Computed values

freestanding HfO2 membrane with (101) faces and 8 cation layers, derived from the polar oIII polymorph (Pca2_1), c-axis polarization, per 36 Å² cell: 1 extra NH2⁻ on the positive side, 1 extra H⁺ on the negative side by r²SCAN+rVV10 (remark: not checked against measurements; the bare film is only metastable) -> energy change from the bare film (per pair of charges put on the faces, taking up NH3, negative if favorable) -3.030 eV
the reaction H2* → 2 H* on Ir(211) precovered with 2.2 (EtCp) per nm², 1.82 nm² cell by harmonic transition-state theory on optB88-vdW//rev-vdW-DF2 (remark: the same calculation in rev-vdW-DF2 missed its lab check on clean surfaces' barriers; any barrier to entering the layer is left out; the saddle is mainly another motion than the bond's breaking) -> log10 of the reaction probability per collision from the gas (300 °C, if the layer doesn't block it) -1.5
hydroxylated α-cristobalite SiO2(101) (4.9 OH/nm², as single silanols) with 0.6 HCl/nm² added, recoil ejection of H2O from the surface, 0.7042 eV recoil of H2O as a whole along the outward surface normal, no covalent bonds to the surface, O 0.34 Å below the highest atom, 1.63 nm² cell, 0 K, single trajectory by r²SCAN molecular dynamics (remark: may be off, as the trajectory didn't conserve energy well) -> kinetic energy of the H2O along the normal (at 19.3 fs) 0.61 eV, kinetic energy of the H2O along the normal (at 40.3 fs) 0.44 eV, kinetic energy of the H2O along the normal (at 65.8 fs) 0.30 eV, kinetic energy of the H2O along the normal (at 95.8 fs) 0.21 eV
additional N atom in a-Mo2C, individual cell, highest-lying saddle on the easiest path for long-range transport, Mo at 1.87, 1.98, 2.05 Å, zero-point vibrational energy omitted by PBEsol on rescaled r²SCAN geometries (remark: not checked against measurements; a saddle's energy may be too low, if the glass itself settled; for H in metallic glasses such barriers are mostly above the measured ones; a learned potential made the glass) -> activation energy of permeation (per atom, from N2 gas) 1.30 eV
bimolecular oxidative-addition reaction between Pt(CH2CHCH2)2(g) and H2O(g) producing PtH(CH2CHCH2)2(OH)(g) by transition-state theory with Eckart tunneling on CCSD(T)//ωB97X-D3(BJ) (remark: the same calculation in ωB97M-V missed its lab check on rates; part of the path wasn't followed, so the barrier may be higher; may be far slower at low pressure; its basis overbinds saddles with such heavy atoms, so the barrier is probably too low) -> log10 of the rate constant in cm³ molecule⁻¹ s⁻¹ (100 °C, high-pressure limit) -39.8, log10 of the rate constant in cm³ molecule⁻¹ s⁻¹ (200 °C, high-pressure limit) -34.0, log10 of the rate constant in cm³ molecule⁻¹ s⁻¹ (300 °C, high-pressure limit) -30.2, log10 of the rate constant in cm³ molecule⁻¹ s⁻¹ (400 °C, high-pressure limit) -27.6
a single Pt adatom on Ta(110) under 3% of biaxial tension by r²SCAN+rVV10 (remark: this method missed its lab check on metal adatoms; the program warned about an electronic state) -> adsorption energy from the free atom (negative if bound) -7.588 eV
γ-InSe (R3m) doped with As on 3.12% of the Se sites (5.3×10²⁰ cm⁻³), bulk layered material, dopants in the neutral charge state, periodically repeated, on the site beside 3 In below the midplane of its layer (along z), pristine-host r2SCAN+rVV10 cell, 3m point symmetry, without SOC by LAK on r²SCAN+rVV10 geometries (remark: the same calculation in HSE06 missed its lab check; another form is close in energy, and other methods may prefer it) -> rise of the absorption edge (undoped host with as many holes in rigid bands) 0.598 eV, optical effective mass (undoped host with as many holes in rigid bands) 0.560 m_e, unscreened plasma energy (undoped host with as many holes in rigid bands) 1.14 eV
gaseous PdF(hfac)⁺, doublet, cation of: fluoro(hexafluoroacetylacetonato)palladium by ωB97X-D3(BJ) -> Hirshfeld charge on the Pd atom 0.86 e, Hirshfeld charge on the lone F on the central Pd -0.31 e, Hirshfeld charge on the hexafluoroacetylacetonato ligand 0.45 e, Hirshfeld spin population on the Pd atom 0.04, Hirshfeld spin population on the lone F on the central Pd 0.00, Hirshfeld spin population on the hexafluoroacetylacetonato ligand 0.96
Si(111), with one H on each top Si atom, etch step (*Si)SiBr3 + HBr(g) → *SiH + SiBr4(g) (HBr breaking the last Si-Si back bond; once the site has reacted with 2 HBr), 1.15 nm² cell by HSE06-D3(BJ)//r²SCAN+rVV10 with a ωB97M-V cluster correction (remark: not checked against measurements; may include the relief of strain in an etched pit) -> reaction energy (from the separated reactants to the separated products) -1.14 eV, reaction energy (from the separated reactants to the adsorbed products, before desorption) -1.70 eV, desorption energy of the gaseous product 0.56 eV
intermediate of the gas-phase ligand exchange In(CH3)3 + Al(N(CH3)2)3 → In(N(CH3)2)(CH3)2 + Al(N(CH3)2)2(CH3), spin singlet, original and newly formed bonds coexisting by ωB97X-D3(BJ) -> entropy at 298 K and 1 bar relative to the separated reactants -199.7 J/(mol K), total Hirshfeld charge on the first reactant's atoms 0.09 e
substitutional Si on the C site near the SiO2/4H-SiC(11-20) interface, 3.8 Å into the 4H-SiC from interface 1, at a site bonded to 4 Si, Fermi level at the VBM of 4H-SiC, against Si and graphite by r2SCAN (remark: one site in one model; not checked against measurements) -> formation energy (charge +2) 4.62 eV, formation energy (charge +1) 4.34 eV, formation energy (charge 0) 4.40 eV
reaction Al(acac)(CH3)* → Al(acac)* + CH3* on Al-terminated NiAl(100), acac: acetylacetonate by harmonic transition-state theory on r²SCAN+rVV10//rev-vdW-DF2 (remark: the same calculation in rev-vdW-DF2 missed its lab check on barriers) -> log10 of the forward rate constant in s⁻¹ (200 °C) -2.2, log10 of the forward rate constant in s⁻¹ (300 °C) 0.5, log10 of the forward rate constant in s⁻¹ (400 °C) 2.4, log10 of the backward rate constant in s⁻¹ (300 °C, per site at unit coverages) 5.5
tetragonal SrTiO3 [I4/mcm], Ir on Ti's site, charge +2, spin 3/2, about C1 symmetry, nucleus: O with 2 Ti at 1.91 to 2.01 Å and 2 Sr at 2.70 to 2.72 Å, 4.31 Å from the atom with the most spin, mean of 6 alike by r²SCAN on HSE06 geometries (remark: some of the distortion may be the host's own; in a test radical the isotropic part was over 25% off the all-electron value) -> isotropic ¹⁷O hyperfine coupling a -0.53 MHz, axial ¹⁷O hyperfine coupling b (A∥ = a + 2b) -0.61 MHz
Al3Sc (scandium trialuminide) [Pm-3m], L1_2 structure, at 4 GPa hydrostatic pressure, uniaxial tension along [111], other stresses relaxed, stress and strain measured from the pressurized state by r2SCAN (remark: past the first instability in r2SCAN) -> strain enthalpy (at 17.5% tensile strain) 227.4 meV/atom, strain enthalpy (at 20% tensile strain) 277.5 meV/atom, strain enthalpy (at 22.5% tensile strain) 327.7 meV/atom, strain enthalpy (at 25% tensile strain) 377.6 meV/atom, strain enthalpy (at 27.5% tensile strain) 427.3 meV/atom, strain enthalpy (at 30% tensile strain) 476.8 meV/atom
single Bi adatom at an A step (with a square microfacet) of Au(111) by r²SCAN+rVV10 -> distance to the nearest Au atom (at the step's foot) 2.84 Å, Bader charge (at the step's foot) 0.60 e, magnitude of its Hirshfeld spin moment (at the step's foot) 0.00 μB
fluorinated α-Al2O3(0001), with 15.3 F per nm², ligand transfer F* + Al(CH3)3 → CH3* + AlF(CH3)2, which hands CH3 to a top Al atom (originally bonded to 3 O and 3 F; already with 2 CH3 in place of as many F), 1.37 nm² cell by HSE06-D3(BJ)//r²SCAN+rVV10 (remark: r2SCAN+rVV10 missed its lab check on barriers; a lower path may exist; a surface atom is also pulled from its site; other bonds change too; the saddle may be that of another motion) -> activation barrier (from the adsorbed state) 1.37 eV, transition-state energy (relative to the separated reactants) 0.81 eV, reverse barrier (from an intermediate) 0.74 eV, overall barrier (largest rise from any state to a later one, desorption included) 2.18 eV
4H-silicon carbide, Fe substitutional on Si (Fe_{Si}), Si_h site, net magnetic moment 4 μB when the charge is 0 and 5 μB when it is -1 by HSE06 (remark: such barriers missed their lab check, and real ones can be far lower) -> Marcus capture barrier (hole capture at charge -1) 0.31 eV
AlN(0001) with 3/4 ML of F (1 ML = one per top-layer Al atom), C atom (bonded to H, N and C; C-N 1.35 Å, C-C 1.37 Å) of intact adsorbed pyridine, surface concentration Γ = 1.00 nm⁻² by r²SCAN ΔSCF on r²SCAN+rVV10 geometries (remark: its lab check passed, but had no case like this; the slab has an unscreened polarization field; the slab's own field lowers the top's lines by roughly 0.55 eV against the substrate's; a bond of the surface opens) -> core-level C 1s binding energy (from the vacuum level of the adsorbate-free surface, calibrated to one measured line) 291.86 eV
the gas-phase protolysis InCp + CH3C(O)OH → In(CH3C(O)O) + CpH by ωB97X-D3(BJ) -> reaction entropy at 298 K and 1 bar 13.8 J/(mol K), zero-point contribution to the reaction enthalpy -3.6 kJ/mol
amorphous phase of In-Ga-Zn-O with 4:1:1 cation stoichiometry, Zn atom (bonded to 4 O at 1.90 to 2.06 Å), no defects, quench #5 by HSE06 on r²SCAN geometries (remark: such values missed their lab check; a learned potential made the glass) -> quadrupole coupling C_Q of ⁶⁷Zn -23.3 MHz
InGaZnO4 [P2/m], interstitial O next to interstitial O, with its cations ordered, net spin 1 μB at charge +1 and 0 μB at charge 0 by r2SCAN (remark: one charge is never the lowest (negative U); the pair isn't bound at some charges; one vibration describes it poorly; one charge would lose its carrier to a band; from an extrapolated curve; such values missed their lab check) -> Huang Rhys factor (charge +1, from the geometry of charge 0) 24
am-Ga2O3, O atom (bonded to 3 Ga; 3.06 Å from the defect) (the lower in coupling of 2 such) at an O vacancy with one H 3.0 Å away (charge -1; as H on metal; the missing O was bonded to 3 Ga; the metals nearest to the vacant site are Ga at 1.5 Å, Ga at 1.8 Å, Ga at 2.3 Å, Ga at 3.2 Å and Ga at 3.5 Å) by HSE06 on r²SCAN geometries (remark: such values missed their lab check; a learned potential made the glass; metals trap two of the electrons) -> quadrupole coupling C_Q of ¹⁷O -5.00 MHz
interstitial H near the interface of Al2O3 on cation-terminated In0.5Ga0.5As(001), 0.6 Å into the amorphous Al2O3 from interface 1, the upper cation-terminated (001) face of In0.5Ga0.5As against Al2O3, bonded to 1 O at charge +1, bonded to 1 O at charge -1 by HISS (remark: one site in one model; one charge is only metastable; includes a wider rearrangement of the stack; the H stays a proton, with its electrons on the stack's own atoms; not converged with the cell's size; the same calculation in HSE06 missed its lab check) -> transition level above valence band of In0.5Ga0.5As (0/-1) 0.85 eV
amorphous phase of In-Ga-Zn-O with 1:2:1 cation stoichiometry, Ga atom (bonded to 4 O at 1.80 to 1.95 Å), no defects, quench #7 by r2SCAN (remark: such values missed their lab check; a learned potential made the glass) -> quadrupole coupling C_Q of ⁷¹Ga -20.5 MHz, field-gradient asymmetry η 0.69
heavily Si-doped GaAlAs2 (P-4m2) with 3.12% substitution on the As sublattice (6.8×10²⁰ cm⁻³), non-SOC calculation, ordered alloy host at its undoped r2SCAN lattice constants, periodic neutral impurity array by r2SCAN (remark: not checked against measurements) -> band velocity relative to the undoped band's (corrected for the array's band folding, at the Fermi surface) 0.96, spectral weight kept by the unfolded band (at the Fermi surface) 88 %, share of the band on Si (at the Fermi surface) 6.5 %, share of the band on the replaced atom before doping (at the Fermi surface) 2.4 %
bare Ge(100), with buckled dimers (p(2×2)), N atom (in C2H6N; bonded to 2 C, and to Ge of the surface) of the adsorbed product of the step Sn(NMe2)4 → Sn(NMe2)3* + NMe2*, coverage 0.78 per nm² by HSE06 ΔSCF on r²SCAN+rVV10 geometries (remark: not checked against measurements; the product may have lower forms) -> core-level N 1s binding-energy shift (relative to N bonded to 2 C and Sn in gaseous Sn(NMe2)4) -0.81 eV
non-crystalline In-Ga oxide of metal composition In:Ga = 1:5, Ga atom (bonded to 4 O; to 5 O without the defect; 2.37 Å from the defect) at an O vacancy (charge 0; the missing O was bonded to 3 Ga; nearest metals Ga at 1.9 Å, Ga at 2.2 Å, Ga at 2.4 Å, Ga at 2.6 Å and Ga at 3.9 Å) by r2SCAN (remark: such values missed their lab check; a learned potential made the glass) -> quadrupole coupling C_Q of ⁷¹Ga 27.0 MHz, field-gradient asymmetry η 0.36
Mo/o-HfO2/Mo stack in short circuit ((001)-oriented Pca2_1 film, (110)-oriented metal), 8 cation planes thick, bcc Mo strained to fit the film, abrupt single-domain model, polarization counted from cubic fluorite, with 1/2 O added for each outermost cation at its top interface, polarized away from the top interface, planes counted from the interface that the polarization points away from by r²SCAN+rVV10 (remark: not checked against measurements) -> density of states at the Fermi level in cation plane 1 0.056 per eV per cation, density of states at the Fermi level in cation plane 2 0.0034 per eV per cation, density of states at the Fermi level in cation plane 3 0.00020 per eV per cation, density of states at the Fermi level in cation plane 4 1.6e-05 per eV per cation, density of states at the Fermi level in cation plane 5 4.2e-05 per eV per cation, density of states at the Fermi level in cation plane 6 0.00060 per eV per cation
amorphous phase of In-Ga-Zn-O with 3:1:1 cation stoichiometry, O atom (neighbours In at 2.01 Å (which has 4 O), In at 2.14 Å (5 O), In at 2.24 Å (6 O); 2.52 Å from the defect) at an O vacancy (charge 0; the missing O was bonded to 2 In and 1 Ga; nearest metals In at 1.6 Å, Ga at 1.7 Å, In at 2.2 Å, In at 3.1 Å and Zn at 3.5 Å) by r²SCAN ΔSCF (remark: not checked against measurements; a learned potential made the glass) -> core-level O 1s binding-energy shift (relative to its element's mean in the defect-free film) 0.01 eV
amorphous phase of In-Ga-Zn-O with 5:1:3 cation stoichiometry, O atom (bonded to 1 Ga and 3 Zn; 2.87 Å from the defect) at interstitial H (charge +1; as a hydroxyl; nearest metals Zn at 2.3 Å, Zn at 2.4 Å, Zn at 2.6 Å, In at 2.8 Å and Zn at 3.0 Å) by r2SCAN (remark: such values missed their lab check; a learned potential made the glass) -> quadrupole coupling C_Q of ¹⁷O -1.78 MHz, field-gradient asymmetry η 0.83
amorphous In-Ga oxide (In:Ga = 1:1), O atom (bonded to 2 In and 2 Ga; 3.45 Å from the defect) at interstitial H (charge -1; as a hydroxyl; nearest metals In at 2.5 Å, In at 2.5 Å, In at 2.6 Å, In at 2.8 Å and Ga at 3.0 Å) by LAK on r²SCAN geometries (remark: such values missed their lab check; a learned potential made the glass; metals trap two of the electrons, and in HSE06 such forms are almost never as stable as charge +1; includes a lasting rearrangement of the glass) -> quadrupole coupling C_Q of ¹⁷O 1.57 MHz
interfacial P in the Cu(111)/TaN(111) coincidence cell (rocksalt TaN terminated by Ta), most open Cu site, solute density 1/0.72 nm⁻², coincidence cell 13:9, twist 13.9°, ε(TaN) = -2.3%, -2.3% by r2SCAN (remark: not checked against measurements; an idealized interface, with no sites tried inside the TaN; the partner has distorted) -> segregation energy from a substitutional site in bulk Cu (negative if bound) -0.52 eV